BaBi2S3O3 [Cm] by DFT (PBEsol) (remark: doubtful: the cell and its end members may not have kept one structure) -> mixing energy relative to BaBi2O6 and BaBi2S6 in the P-31m structure -20.45 meV per atom